DFT results

Calculations on the gas-phase oxidative addition of HF to RhH(CO)<sub>3</sub> to form RhH<sub>2</sub>F(CO)<sub>3</sub> with ωB97X-D3(BJ) yield a Hirshfeld charge at the Rh center of the product of 0.30 e. With ωB97X-D3(BJ), we obtain for the gas-phase oxidative addition Rh(EtCp) + H2O → RhH(EtCp)(OH) a Hirshfeld charge at the Rh center of the product of 0.33 e.